DFT results

* (010)-oriented orthorhombic Bi2S2Se surface in Immm, No. 71, 8.3 Å thick layer: LDA conduction band minimum below the vacuum level 4.91 eV
* MnAl3, thin (100)-oriented layer, ≈9 Å thick, Al → Ga substitution at the outermost Al sites: HISS net magnetization 0.73 μB per atom
* monoclinic LaScNiS3 in P21/m, No. 11, neutral sulfur vacancy (VS) (6-fold site), periodic cell with 24 atoms: r2SCAN (remark: doubtful) total magnetization of the cell 0.148 μ_B, maximum local spin moment 0.051 μ_B
* hexagonal Y2LuScO6 in P-6m2, No. 187: PBEsol min. optical phonon freq. at Γ (imag. as negative) 69.99 1/cm
* beta-CsBiS2 in P21/c, neutral Cs vacancy, 32-atom cell, from the pure elements: AM05 (remark: doubtful: it includes the strain energy of another functional's geometry) formation energy 3.23 eV
* YLuS3 in Cmcm, neutral Lu interstitial, 30-atom cell, from the pure elements: PET-MAD-S 1.6+D3(BJ) (machine-learned potential) formation energy 1.87 eV
* Cr2TaNbF12 in I4/mmm: LDA (remark: doubtful: it includes the strain energy of another functional's geometry) mixing energy relative to CrTaF6 and CrNbF6 in the P4/mmm structure -9.199 meV per atom
* SrVSi2O7 in Cmcm, P substituting for O (site 4 of 4), 1 in 28: PBEsol computed HOMO-LUMO gap 0.000 eV